Relaxed structures from a DFT study of an O vacancy near the interface of amorphous La2O3 on amorphous SiO2

They can include metastable forms and reference structures, such as a clean host or a free molecule. Learned potentials proposed many of the starting structures, and made any amorphous part.

A periodic cell (La36O123Si35, charge +2), relaxed in r2SCAN:
194
Lattice="11 0 0 0 11 0 0 0 26.0342" pbc="T T T"
Si 1.35 3.892 0.046
O 4.505 5.828 0.027
O 5.697 8.134 0.266
O 0.89 8.213 0.276
La 1.333 0.835 0.427
O 7.395 10.862 0.553
O 9.948 0.487 0.797
La 8.71 3.001 0.757
O 2.727 3.343 0.793
La 10.344 6.426 0.834
O 0.103 3.335 0.926
O 3.019 10.359 1.057
La 2.796 7.197 1.332
O 6.003 3.362 1.538
O 8.778 5.024 2.171
O 5.378 10.674 2.413
O 0.92 6.186 2.55
La 7.248 9.093 2.475
O 9.533 8.466 2.632
La 6.431 5.447 2.695
O 1.281 0.874 2.885
O 8.529 2.071 2.89
O 4.094 5.888 2.926
La 2.702 4.036 3.194
La 10.054 0.077 3.26
La 6.264 1.694 3.363
O 2.622 8.364 3.406
La 3.177 10.615 3.414
O 6.364 7.592 4.036
O 3.794 2.283 4.205
La 9.621 3.974 4.184
La 0.208 7.673 4.186
O 7.91 10.297 4.429
O 6.814 4.15 4.475
O 0.986 3.83 4.729
O 10.22 1.746 5.017
La 3.973 7.249 4.98
O 0.298 9.927 4.979
La 1.458 1.656 5.468
O 3.53 5.067 5.632
O 6.293 1.536 5.702
O 9.996 5.803 5.703
O 3.102 10.623 5.987
La 5.271 3.558 6.135
La 7.374 8.512 6.07
O 1.749 7.477 6.164
La 8.434 0.988 6.286
La 1.355 5.211 6.699
O 5.248 8.156 6.923
La 1.321 9.616 7.061
O 1.633 2.802 7.528
O 8.732 3.033 7.578
O 7.365 10.365 7.645
La 4.808 10.612 7.739
O 10.512 0.22 7.837
La 8.804 5.534 7.845
O 8.692 7.856 7.912
O 6.172 4.881 8.08
O 5.001 1.983 8.339
O 10.931 5.072 8.69
O 2.869 5.454 8.844
La 10.664 2.457 8.922
O 2.689 10.414 8.852
La 4.903 6.761 8.985
La 9.149 9.827 9.117
La 7.043 2.864 9.248
La 3.23 3.18 9.189
O 5.045 9.07 9.815
O 8.893 1.323 10.064
O 8.39 4.594 10.149
La 1.079 6.096 10.444
O 0.353 8.386 10.559
O 1.383 2.901 10.653
La 2.746 9.475 10.869
O 3.134 7.189 11.125
O 6.063 6.617 11.178
O 8.495 9.774 11.406
O 4.096 3.669 11.496
O 6.474 2.273 11.578
La 6.312 8.893 11.705
La 7.992 5.355 12.149
La 8.548 1.154 12.244
Si 5.345 3.086 12.384
O 4.607 10.539 12.365
O 10.537 6.208 12.629
La 1.994 2.695 12.743
La 10.238 8.729 12.674
La 4.283 6.079 12.787
O 1.83 5.045 13.037
O 0.14 1.446 13.112
O 5.946 4.375 13.14
O 1.51 9.741 13.051
O 8.853 3.343 13.233
O 4.529 2.04 13.384
O 8.139 7.641 13.351
Si 4.648 0.424 13.698
Si 0.493 5.602 13.79
O 5.639 7.739 13.887
O 9.519 10.678 13.975
O 3.268 0.211 14.527
O 6.052 0.214 14.517
Si 10.613 0.742 14.494
Si 2.015 10.163 14.52
O 10.79 4.412 14.65
Si 7.096 7.753 14.601
Si 9.448 3.453 14.724
O 0.927 6.809 14.829
O 9.917 2.001 15.303
O 2.535 8.821 15.279
O 0.823 10.982 15.293
O 3.484 6.262 15.353
O 7.343 9.126 15.436
O 7.385 6.546 15.644
O 8.286 4.091 15.669
Si 2.214 7.303 15.692
Si 6.662 10.512 15.878
O 5.631 4.714 16.14
Si 7.222 5.112 16.352
O 7.749 0.454 16.618
Si 4.213 5.353 16.565
O 3.092 4.239 16.917
O 5.415 10.263 16.87
O 2.056 7.275 17.297
O 0.927 2.868 17.701
O 4.45 6.378 17.791
O 7.574 5.164 17.939
Si 8.229 1.16 17.997
O 9.839 1.331 18.092
O 7.517 2.604 18.169
Si 2.342 3.5 18.158
Si 3.304 7.398 18.354
O 3.871 8.886 18.441
Si 5.143 9.865 18.413
O 3.361 2.345 18.629
Si 10.713 2.539 18.736
O 9.725 3.823 18.898
Si 8.105 3.947 18.878
O 6.473 9.135 19.029
O 4.784 0.197 19.256
O 7.788 0.327 19.295
O 1.932 4.533 19.343
Si 3.72 1.278 19.788
O 2.849 6.922 19.799
Si 7.559 9.899 19.976
O 0.342 2.165 20.189
O 9.008 9.205 20.208
O 2.386 0.506 20.272
O 7.575 4.088 20.398
Si 2.482 5.518 20.5
O 4.365 2.139 21.007
Si 1.056 0.999 21.072
O 3.814 4.798 21.056
O 0.321 8.221 21.156
O 10.98 10.811 21.17
Si 10.22 9.399 21.293
O 6.799 10.123 21.38
O 1.463 5.932 21.699
Si 4.357 3.515 21.852
Si 7.409 3.845 21.981
Si 1.322 7.488 22.202
O 2.857 8.081 22.215
O 5.833 3.853 22.385
O 1.591 1.546 22.504
O 7.994 2.403 22.473
O 9.518 9.355 22.738
O 8.083 5.047 22.811
Si 6.288 10.096 22.876
O 4.734 9.697 23.103
O 3.455 3.331 23.192
Si 3.854 8.364 23.435
O 6.369 0.563 23.562
O 0.793 7.774 23.704
Si 2.416 2.173 23.751
O 4.9 7.198 23.822
O 7.147 9.044 23.755
Si 7.546 1.669 23.859
Si 8.728 8.707 23.958
O 8.952 7.131 24.113
Si 8.266 5.666 24.291
O 8.799 0.877 24.535
O 1.316 2.952 24.686
O 0.94 10.355 24.698
O 3.337 1.306 24.767
O 3.005 8.66 24.801
O 6.974 2.705 24.934
Si 1.299 8.833 24.885
O 6.824 5.92 25.044
O 9.191 4.857 25.291
Si 5.504 6.854 25.316
O 9.181 9.345 25.373
La 4.852 3.565 25.622
O 1.374 5.472 25.901
Si 8.83 10.87 25.852
La 4.904 10.486 26.02

A periodic cell (La36O123Si35, charge +2), relaxed in r2SCAN:
194
Lattice="11 0 0 0 11 0 0 0 26.0342" pbc="T T T"
O 4.495 5.805 0.001
La 4.895 10.468 0.01
Si 1.332 3.884 0.082
O 5.697 8.114 0.264
O 0.879 8.193 0.29
La 1.312 0.829 0.445
O 7.382 10.838 0.546
O 9.933 0.465 0.814
La 8.68 2.977 0.774
O 2.705 3.349 0.843
O 0.077 3.3 0.93
La 10.306 6.425 0.863
O 3.005 10.371 1.056
La 2.773 7.116 1.341
O 5.976 3.303 1.594
O 8.744 4.994 2.171
O 5.372 10.624 2.431
La 7.233 9.047 2.469
O 0.859 6.113 2.586
O 9.524 8.423 2.654
La 6.434 5.367 2.807
O 1.241 0.845 2.887
O 8.52 2.03 2.891
O 4.1 5.866 2.924
La 10.031 0.046 3.272
La 2.76 3.974 3.261
La 6.269 1.621 3.444
O 2.591 8.312 3.386
La 3.144 10.585 3.413
O 6.388 7.544 4.044
La 9.702 3.955 4.149
La 0.213 7.613 4.219
O 3.763 2.187 4.259
O 7.904 10.287 4.417
O 6.797 3.994 4.539
O 1.038 3.763 4.788
O 10.195 1.737 5.024
La 3.993 7.278 4.978
O 0.329 9.916 5.025
La 1.404 1.595 5.529
O 3.623 5.056 5.613
O 9.942 5.79 5.628
O 6.173 1.359 5.805
O 3.215 10.358 5.897
La 7.477 8.463 6.055
O 1.771 7.433 6.18
La 8.418 0.998 6.326
La 5.264 3.506 6.258
La 1.506 5.125 6.773
O 5.328 8.118 6.925
La 1.372 9.581 7.031
La 4.963 10.601 7.54
O 1.629 2.696 7.572
O 8.641 3.023 7.616
O 7.423 10.296 7.592
O 10.527 0.279 7.799
La 8.831 5.553 7.8
O 8.843 7.869 7.881
O 6.293 4.938 8.064
O 5.096 2.002 8.349
O 10.95 5.035 8.614
O 2.765 10.825 8.698
O 2.918 5.454 8.787
La 10.588 2.552 8.931
La 4.882 6.691 8.932
La 9.279 9.836 9.124
La 3.087 2.171 9.397
La 7.012 2.946 9.35
O 4.966 9.188 9.844
O 8.845 1.354 10.079
O 8.492 4.569 10.172
La 1.327 5.694 10.408
O 0.272 8.88 10.454
O 1.224 3.29 10.652
La 2.589 9.661 10.716
O 6.184 6.654 11.083
O 3.186 7.185 11.137
O 2.927 0.9 11.433
O 8.457 9.774 11.402
O 4.119 3.65 11.555
La 6.323 8.824 11.572
O 6.35 2.059 11.764
La 8.138 5.397 12.145
La 8.568 1.1 12.239
Si 5.372 3.141 12.434
La 1.96 2.536 12.644
O 10.645 6.247 12.612
La 10.301 8.739 12.589
La 4.268 6.094 12.745
O 10.983 1.349 12.941
O 6.075 4.442 13.049
O 1.933 5.035 13.064
O 1.621 9.545 13.059
O 8.858 3.326 13.22
O 8.173 7.652 13.327
O 4.593 2.316 13.767
Si 0.587 5.605 13.769
O 5.654 7.852 13.819
O 9.633 10.555 14.112
Si 4.813 0.85 14.266
Si 10.676 0.73 14.42
O 3.58 10.921 14.352
Si 7.107 7.764 14.541
Si 2.118 10.081 14.461
O 6.273 0.361 14.611
O 10.817 4.43 14.602
Si 9.501 3.451 14.687
O 0.999 6.784 14.859
O 1.1 0.194 15.09
O 10.016 1.998 15.252
O 3.569 6.296 15.363
O 2.533 8.846 15.413
O 7.37 9.106 15.444
O 7.347 6.532 15.575
O 8.347 4.085 15.657
Si 2.263 7.284 15.731
Si 6.83 10.493 15.978
O 5.677 4.66 16.118
Si 7.264 5.102 16.312
Si 4.276 5.34 16.549
O 7.917 0.377 16.746
O 5.47 10.392 16.846
O 3.145 4.23 16.886
O 2.132 7.214 17.339
O 0.976 2.9 17.734
O 4.538 6.333 17.797
O 7.615 5.176 17.903
Si 8.324 1.177 18.105
O 9.926 1.349 18.192
O 7.594 2.618 18.157
Si 2.397 3.538 18.156
O 3.972 8.869 18.348
Si 3.407 7.372 18.356
Si 5.188 9.908 18.386
O 3.406 2.373 18.635
Si 10.777 2.596 18.792
O 9.773 3.871 18.907
Si 8.151 3.98 18.868
O 6.562 9.22 18.937
O 4.781 0.203 19.25
O 2.007 4.609 19.311
O 7.825 0.409 19.422
Si 3.732 1.296 19.8
O 2.995 6.957 19.831
Si 7.588 9.928 19.996
O 9.039 9.241 20.209
O 2.388 0.532 20.266
O 0.403 2.249 20.252
O 7.61 4.102 20.385
Si 2.547 5.558 20.505
O 4.382 2.136 21.024
Si 1.081 1.034 21.104
O 3.836 4.79 21.083
O 0.354 8.273 21.157
O 10.98 10.866 21.181
Si 10.244 9.439 21.307
O 6.746 10.025 21.362
O 1.492 5.977 21.666
Si 4.387 3.511 21.877
Si 7.446 3.854 21.974
Si 1.34 7.52 22.206
O 2.869 8.12 22.227
O 5.871 3.848 22.368
O 1.637 1.538 22.537
O 8.038 2.419 22.477
O 9.525 9.367 22.741
O 8.111 5.06 22.8
Si 6.291 10.082 22.882
O 3.493 3.327 23.219
O 4.738 9.71 23.155
O 6.402 0.57 23.5
Si 3.859 8.369 23.462
O 0.8 7.772 23.706
Si 2.446 2.18 23.788
O 4.904 7.196 23.818
O 7.161 9.042 23.759
Si 7.562 1.674 23.851
Si 8.741 8.703 23.961
O 8.967 7.129 24.111
Si 8.276 5.663 24.292
O 8.801 0.875 24.547
O 1.339 2.96 24.707
O 0.946 10.342 24.708
O 3.363 1.317 24.806
O 3.004 8.639 24.827
O 6.962 2.692 24.928
Si 1.299 8.819 24.907
O 6.828 5.916 25.028
O 9.186 4.848 25.299
Si 5.504 6.836 25.313
O 9.19 9.338 25.376
La 4.845 3.532 25.686
O 1.342 5.463 25.931
Si 8.822 10.857 25.859

A periodic cell (La36O123Si35, charge +2), relaxed in HSE06:
194
Lattice="11 0 0 0 11 0 0 0 26.0342" pbc="T T T"
O 4.527 5.84 0.022
Si 1.326 3.957 0.058
La 4.91 10.487 0.108
O 0.882 8.231 0.293
O 5.638 8.167 0.284
La 1.326 0.923 0.429
O 7.395 10.845 0.598
O 9.937 0.528 0.825
La 8.683 3.073 0.781
O 0.053 3.36 0.856
O 2.672 3.426 0.866
La 10.288 6.486 0.898
O 2.996 10.48 1.109
La 2.777 7.164 1.3
O 5.935 3.391 1.54
O 8.705 4.992 2.233
O 9.535 8.28 2.499
O 5.362 10.684 2.484
O 0.913 6.196 2.579
La 7.297 9.122 2.583
La 6.319 5.472 2.71
O 1.222 1.025 2.846
O 8.428 2.068 2.881
O 4.012 5.895 2.939
La 10.057 0.25 3.243
La 6.182 1.774 3.33
La 2.562 4.141 3.282
O 2.572 8.373 3.332
La 3.06 10.622 3.454
O 6.327 7.59 3.999
La 0.281 7.788 4.077
La 9.322 4.087 4.331
O 3.553 2.345 4.407
O 6.654 4.09 4.43
O 8.187 10.066 4.526
O 0.628 10.128 4.844
O 0.817 4 4.874
O 10.097 1.823 4.992
La 4.004 7.387 5.002
La 1.307 1.793 5.446
O 6.299 1.484 5.604
O 3.608 5.162 5.683
O 9.165 6.074 5.67
O 3.485 9.938 5.856
O 1.587 7.457 6.113
La 7.631 8.164 6.064
La 5.197 3.482 6.2
La 8.383 0.872 6.294
La 1.576 5.202 6.853
La 1.441 9.639 6.931
O 5.446 7.899 6.971
O 1.671 2.671 7.553
O 8.675 2.959 7.597
O 7.452 10.184 7.559
La 5.042 10.309 7.622
O 10.566 0.189 7.741
La 8.767 5.501 7.981
O 6.258 4.77 8.109
O 8.709 7.764 8.178
O 5.119 1.827 8.272
O 10.958 4.996 8.63
O 2.794 10.669 8.645
O 2.895 5.571 8.804
La 10.608 2.491 8.863
La 4.952 6.58 8.947
La 9.299 9.791 9.143
La 3.115 1.979 9.316
La 7.01 2.795 9.288
O 4.984 9.067 9.823
O 8.904 1.274 10.039
O 8.436 4.426 10.229
La 1.337 5.591 10.452
O 0.256 8.876 10.5
O 1.272 3.199 10.583
La 2.556 9.54 10.721
O 6.185 6.579 11.124
O 2.92 0.778 11.348
O 3.145 7.133 11.254
O 8.447 9.747 11.411
O 4.135 3.564 11.5
La 6.358 8.74 11.566
O 6.381 2.009 11.724
La 8.616 1.089 12.2
La 8.111 5.317 12.163
Si 5.383 3.074 12.387
La 2.005 2.45 12.555
O 10.659 6.201 12.6
La 10.287 8.703 12.6
La 4.273 6.04 12.782
O 0.002 1.392 12.973
O 6.055 4.371 13.036
O 1.908 4.931 13.078
O 1.592 9.547 13.061
O 8.83 3.28 13.254
O 8.177 7.609 13.331
O 4.592 2.24 13.708
Si 0.577 5.549 13.77
O 5.669 7.823 13.812
O 9.638 10.57 14.063
Si 4.798 0.808 14.287
Si 10.674 0.736 14.425
O 3.552 10.902 14.37
Si 7.114 7.743 14.545
Si 2.089 10.063 14.466
O 6.251 0.335 14.648
O 10.762 4.433 14.63
Si 9.476 3.424 14.713
O 1.009 6.738 14.844
O 1.075 0.166 15.108
O 10.005 1.98 15.28
O 3.568 6.288 15.373
O 2.506 8.82 15.401
O 7.375 9.094 15.439
O 7.348 6.519 15.587
O 8.315 4.059 15.676
Si 2.25 7.261 15.726
Si 6.831 10.47 15.998
O 5.667 4.671 16.148
Si 7.257 5.095 16.331
Si 4.268 5.353 16.574
O 7.908 0.369 16.762
O 3.136 4.252 16.92
O 5.48 10.354 16.87
O 2.118 7.214 17.334
O 0.967 2.915 17.748
O 4.524 6.361 17.808
O 7.617 5.176 17.918
Si 8.318 1.177 18.117
O 9.918 1.355 18.207
O 7.595 2.619 18.189
Si 2.385 3.551 18.178
Si 3.383 7.39 18.358
O 3.946 8.885 18.366
Si 5.177 9.903 18.411
O 3.393 2.377 18.629
Si 10.772 2.601 18.802
O 9.773 3.875 18.917
Si 8.155 3.986 18.885
O 6.537 9.21 18.984
O 4.775 0.216 19.247
O 1.997 4.607 19.345
O 7.816 0.4 19.423
Si 3.74 1.318 19.798
O 2.957 6.976 19.827
Si 7.577 9.931 20.017
O 9.033 9.25 20.217
O 2.405 0.562 20.293
O 0.4 2.255 20.257
O 7.633 4.13 20.402
Si 2.537 5.581 20.519
O 4.408 2.181 20.993
Si 1.086 1.051 21.112
O 3.846 4.834 21.075
O 0.339 8.285 21.169
O 0 10.873 21.168
Si 10.241 9.461 21.305
O 6.751 10.054 21.385
O 1.504 6.012 21.694
Si 4.404 3.55 21.85
Si 7.458 3.905 21.991
Si 1.342 7.56 22.218
O 2.862 8.175 22.234
O 5.879 3.894 22.355
O 1.627 1.565 22.547
O 8.045 2.48 22.517
O 9.518 9.437 22.735
O 8.107 5.12 22.813
Si 6.289 10.131 22.901
O 3.507 3.351 23.184
O 4.738 9.76 23.164
O 6.404 0.621 23.504
Si 3.845 8.434 23.471
O 0.804 7.837 23.712
Si 2.45 2.231 23.773
O 4.87 7.247 23.834
O 7.162 9.1 23.781
Si 7.544 1.732 23.879
Si 8.745 8.773 23.96
O 8.984 7.2 24.086
Si 8.274 5.753 24.29
O 8.774 0.945 24.594
O 1.367 3.05 24.678
O 0.945 10.399 24.741
O 3.354 1.394 24.819
O 2.995 8.708 24.837
Si 1.292 8.877 24.919
O 6.93 2.744 24.95
O 6.837 6.037 25.019
O 9.152 4.943 25.326
Si 5.492 6.901 25.316
O 9.204 9.41 25.365
La 4.794 3.568 25.66
O 1.347 5.534 25.932
Si 8.818 10.909 25.885

A periodic cell (La36O123Si35, charge +1, net moment 1 μB), relaxed in HSE06:
194
Lattice="11 0 0 0 11 0 0 0 26.0342" pbc="T T T"
La 4.939 10.453 0.035
Si 1.342 3.856 0.096
O 5.615 8.128 0.232
O 0.938 8.179 0.265
La 1.338 0.804 0.449
O 7.394 10.785 0.579
La 8.727 3.004 0.809
O 9.95 0.396 0.858
O 0.101 3.194 0.902
O 2.716 3.334 0.865
La 10.33 6.48 0.943
O 3.058 10.377 1.091
La 2.799 7.158 1.377
O 5.995 3.406 1.595
O 8.843 4.957 2.252
O 5.418 10.69 2.483
O 0.941 6.193 2.623
O 9.54 8.312 2.641
La 7.292 9.12 2.596
La 6.5 5.453 2.788
O 1.282 0.782 2.911
O 8.542 2.033 2.918
O 4.15 5.89 2.927
La 10.108 0.076 3.322
La 2.79 4.043 3.288
La 6.272 1.752 3.413
O 2.693 8.346 3.44
La 3.213 10.597 3.434
O 6.398 7.592 4.083
O 3.748 2.212 4.252
La 9.691 3.945 4.256
La 0.225 7.597 4.297
O 6.791 4.143 4.508
O 8.019 10.207 4.523
O 1.07 3.802 4.816
O 10.271 1.717 5.043
La 4.03 7.261 5.006
O 0.327 9.855 5.076
La 1.523 1.646 5.527
O 3.638 5.058 5.61
O 6.4 1.588 5.693
O 9.992 5.804 5.684
O 3.178 10.502 6.032
O 1.799 7.439 6.238
La 7.472 8.45 6.157
La 8.479 0.961 6.349
La 5.342 3.574 6.279
La 1.576 5.128 6.837
O 5.306 8.132 6.974
La 1.379 9.613 7.076
O 1.766 2.662 7.609
O 8.808 3.017 7.619
O 7.392 10.304 7.624
O 10.575 0.234 7.846
La 4.94 10.464 7.772
La 8.934 5.554 7.893
O 8.85 7.868 7.943
O 6.37 4.951 8.021
O 5.159 1.98 8.327
O 0.048 4.967 8.693
O 2.996 5.383 8.824
La 10.694 2.45 8.946
O 2.794 10.85 8.947
La 4.931 6.668 9.04
La 9.287 9.835 9.201
La 7.118 2.944 9.306
La 3.211 2.173 9.432
O 4.964 9.094 9.836
O 8.925 1.362 10.104
O 8.456 4.66 10.162
La 1.432 5.514 10.493
O 0.242 8.988 10.506
O 1.368 3.083 10.715
La 2.603 9.531 10.874
O 6.11 6.665 11.16
O 3.118 7.152 11.17
O 8.395 9.793 11.403
O 4.115 3.67 11.499
O 6.482 2.3 11.574
La 6.303 8.885 11.71
O 3.545 0.655 11.891
La 8.06 5.4 12.167
La 8.514 1.152 12.275
Si 5.373 3.136 12.401
O 10.662 6.231 12.593
La 10.269 8.756 12.622
La 2.142 2.539 12.815
La 4.302 6.092 12.816
O 0.166 1.445 13.059
O 6.01 4.462 13.068
O 1.902 4.959 13.114
O 1.52 9.587 13.099
O 8.846 3.361 13.226
Si 4.54 0.491 13.33
O 8.172 7.646 13.352
O 4.682 2.167 13.542
Si 0.558 5.595 13.783
O 5.676 7.743 13.863
O 9.573 10.674 13.945
O 6.005 0.134 14.298
O 3.316 0.157 14.4
Si 10.657 0.754 14.441
Si 2.06 10.139 14.509
O 10.764 4.468 14.647
Si 7.125 7.779 14.597
Si 9.462 3.474 14.704
O 0.991 6.788 14.84
O 0.884 0.024 15.243
O 9.951 2.014 15.246
O 3.537 6.29 15.375
O 2.549 8.84 15.36
O 7.333 9.163 15.414
O 7.406 6.572 15.65
O 8.308 4.104 15.672
Si 2.246 7.307 15.715
Si 6.589 10.568 15.723
O 5.666 4.732 16.149
Si 7.256 5.134 16.354
O 7.66 0.551 16.491
Si 4.248 5.363 16.576
O 5.406 10.298 16.803
O 3.121 4.254 16.922
O 2.086 7.242 17.32
O 0.94 2.882 17.686
O 4.489 6.372 17.811
Si 8.197 1.188 17.883
O 7.608 5.182 17.945
O 9.814 1.359 17.998
Si 2.349 3.52 18.149
O 7.513 2.632 18.156
Si 5.151 9.889 18.34
Si 3.343 7.396 18.356
O 3.894 8.888 18.397
O 3.353 2.362 18.63
Si 10.708 2.525 18.689
O 9.743 3.818 18.877
Si 8.127 3.953 18.875
O 6.462 9.157 19.001
O 4.773 0.207 19.2
O 7.792 0.321 19.17
O 1.94 4.555 19.333
Si 3.731 1.285 19.767
O 2.906 6.926 19.809
Si 7.558 9.934 19.92
O 0.327 2.128 20.142
O 9.008 9.247 20.181
O 2.402 0.523 20.281
O 7.645 4.076 20.415
Si 2.498 5.527 20.495
O 4.395 2.136 20.982
Si 1.065 1.009 21.066
O 3.801 4.776 21.07
O 0.3 8.22 21.137
O 0.008 10.808 21.178
Si 10.217 9.413 21.271
O 6.826 10.208 21.335
O 1.475 5.958 21.683
Si 4.381 3.499 21.844
Si 7.443 3.836 21.995
Si 1.32 7.512 22.18
O 2.837 8.135 22.176
O 5.859 3.857 22.341
O 1.588 1.579 22.498
O 8.005 2.401 22.528
O 9.518 9.365 22.714
Si 6.301 10.122 22.828
O 8.108 5.017 22.856
O 4.746 9.723 23.017
O 3.511 3.289 23.197
Si 3.85 8.414 23.383
O 6.392 0.555 23.578
O 0.808 7.788 23.687
O 7.145 9.045 23.686
Si 2.432 2.172 23.76
O 4.875 7.232 23.768
Si 7.541 1.675 23.911
Si 8.718 8.71 23.921
O 8.933 7.136 24.069
Si 8.244 5.688 24.32
O 8.792 0.907 24.622
O 1.365 2.983 24.696
O 0.92 10.345 24.738
O 3.321 1.292 24.785
O 3.016 8.72 24.752
Si 1.317 8.829 24.881
O 6.94 2.693 24.984
O 6.779 5.955 25.011
Si 5.442 6.862 25.266
O 9.168 9.337 25.337
O 9.128 4.927 25.391
La 4.83 3.566 25.7
Si 8.829 10.836 25.889
O 1.313 5.436 26.014
O 4.427 5.826 25.968

A periodic cell (La36O123Si35), relaxed in HSE06:
194
Lattice="11 0 0 0 11 0 0 0 26.0342" pbc="T T T"
Si 1.347 3.88 0.092
La 4.933 10.454 0.061
O 5.646 8.117 0.256
O 0.933 8.193 0.285
La 1.335 0.835 0.456
O 7.405 10.792 0.577
O 9.957 0.433 0.842
La 8.722 3.012 0.822
O 0.101 3.227 0.892
O 2.715 3.351 0.863
La 10.322 6.482 0.946
O 3.038 10.405 1.065
La 2.798 7.128 1.374
O 6.009 3.376 1.59
O 8.818 4.957 2.242
O 5.397 10.672 2.45
O 0.926 6.187 2.606
O 9.508 8.285 2.591
La 7.268 9.086 2.573
La 6.476 5.433 2.799
O 1.254 0.809 2.881
O 8.52 2.032 2.901
O 4.134 5.86 2.91
La 10.07 0.07 3.299
La 2.757 4.019 3.302
La 6.255 1.713 3.421
O 2.702 8.334 3.394
La 3.174 10.598 3.429
O 6.38 7.566 4.058
O 3.768 2.206 4.216
La 9.62 3.941 4.276
La 0.188 7.588 4.276
O 6.807 4.119 4.514
O 7.985 10.209 4.475
O 1.008 3.785 4.793
O 10.219 1.702 5.013
La 3.998 7.251 4.992
O 0.301 9.856 4.992
La 1.435 1.629 5.528
O 3.599 5.027 5.57
O 9.929 5.838 5.636
O 6.354 1.548 5.694
O 3.156 10.473 5.9
La 7.439 8.452 6.146
O 1.77 7.429 6.168
La 5.304 3.557 6.263
La 8.461 0.958 6.357
La 1.52 5.131 6.811
O 5.273 8.129 6.922
La 1.359 9.602 7.03
O 1.624 2.684 7.555
O 8.756 3.042 7.553
O 7.379 10.296 7.591
La 4.898 10.497 7.678
O 10.545 0.234 7.791
La 8.859 5.567 7.868
O 8.815 7.875 7.921
O 6.311 4.939 8.003
O 5.098 1.968 8.284
O 10.972 5.03 8.622
O 2.755 10.7 8.682
O 2.924 5.428 8.751
La 10.621 2.541 8.959
La 4.849 6.68 9.043
La 9.279 9.844 9.178
La 7.05 2.933 9.259
La 3.095 2.203 9.382
O 4.965 9.123 9.802
O 8.878 1.345 10.046
O 8.458 4.619 10.129
La 1.351 5.61 10.462
O 0.207 8.948 10.455
O 1.251 3.287 10.631
La 2.555 9.646 10.769
O 6.087 6.611 11.127
O 3.146 7.129 11.101
O 2.743 0.899 11.238
O 4.12 3.656 11.403
O 8.395 9.788 11.39
O 6.545 2.38 11.521
La 6.281 8.875 11.646
La 7.994 5.345 12.136
La 8.517 1.14 12.233
Si 5.347 3.104 12.328
O 10.661 6.24 12.594
La 10.256 8.738 12.596
La 2.088 2.445 12.671
La 4.258 6.068 12.769
O 0.004 1.457 12.963
O 1.522 9.545 13.047
O 5.931 4.411 13.088
O 1.909 4.974 13.087
O 8.806 3.352 13.242
O 4.647 2.008 13.332
O 8.162 7.607 13.331
Si 4.898 0.328 13.484
Si 0.569 5.585 13.767
O 5.665 7.726 13.845
O 9.583 10.628 13.982
O 3.427 0.06 14.256
Si 10.649 0.758 14.388
Si 2.114 10.133 14.416
O 6.137 0.37 14.646
O 10.76 4.46 14.628
Si 7.114 7.753 14.567
Si 9.466 3.46 14.698
O 0.998 6.765 14.854
O 0.987 0.126 15.101
O 9.97 2.003 15.25
O 2.531 8.851 15.34
O 3.548 6.3 15.388
O 7.335 9.127 15.407
O 7.403 6.554 15.639
O 8.325 4.084 15.693
Si 2.251 7.317 15.705
Si 6.716 10.533 15.895
O 5.678 4.723 16.18
Si 7.272 5.121 16.352
Si 4.264 5.378 16.58
O 7.848 0.381 16.7
O 3.145 4.266 16.95
O 5.491 10.256 16.92
O 2.107 7.283 17.32
O 0.987 2.873 17.737
O 4.501 6.388 17.821
O 7.634 5.165 17.949
Si 8.3 1.151 18.034
O 9.907 1.334 18.139
O 7.594 2.601 18.191
Si 2.401 3.513 18.172
Si 3.353 7.406 18.366
Si 5.196 9.87 18.443
O 3.929 8.887 18.484
O 3.414 2.35 18.634
Si 10.772 2.551 18.765
O 9.791 3.837 18.91
Si 8.171 3.952 18.884
O 6.521 9.154 19.088
O 4.82 0.198 19.29
O 7.849 0.361 19.357
O 1.99 4.528 19.375
Si 3.766 1.292 19.799
O 2.889 6.928 19.811
Si 7.606 9.929 20.014
O 0.383 2.183 20.229
O 9.055 9.229 20.228
O 2.427 0.536 20.297
O 7.671 4.082 20.42
Si 2.525 5.532 20.517
O 4.405 2.167 21.007
Si 1.105 1.02 21.106
O 3.849 4.821 21.094
O 0.345 8.233 21.171
O 0.039 10.823 21.203
Si 10.261 9.421 21.315
O 6.857 10.159 21.418
O 1.498 5.954 21.706
Si 4.408 3.532 21.865
Si 7.471 3.843 22
Si 1.353 7.506 22.212
O 2.875 8.119 22.206
O 5.89 3.872 22.355
O 1.642 1.562 22.536
O 8.024 2.402 22.526
O 9.544 9.379 22.749
O 8.141 5.027 22.851
Si 6.314 10.12 22.9
O 4.759 9.72 23.082
O 3.525 3.329 23.208
Si 3.874 8.398 23.425
O 6.387 0.577 23.596
O 0.832 7.785 23.711
Si 2.468 2.197 23.783
O 4.911 7.224 23.789
O 7.171 9.063 23.767
Si 7.556 1.682 23.914
Si 8.749 8.717 23.958
O 8.962 7.143 24.072
Si 8.278 5.689 24.32
O 8.799 0.885 24.598
O 1.378 2.998 24.694
O 0.96 10.35 24.73
O 3.371 1.338 24.809
O 3.033 8.687 24.79
Si 1.333 8.833 24.908
O 6.973 2.712 24.979
O 6.821 5.96 25.021
Si 5.48 6.853 25.29
O 9.167 4.92 25.375
O 9.21 9.339 25.369
La 4.842 3.545 25.723
Si 8.838 10.844 25.891
O 1.329 5.457 25.989
O 4.467 5.809 25.977
